Crystal & Symmetry & Functional & Formation energy per atom [eV per atom] \\
\hline
PbLu3V4O16 & I-42m, tetragonal & DFT-r2SCAN & -2.91 \\
LaSbSe & I4/mmm & r²SCAN+rVV10 & -1.76 \\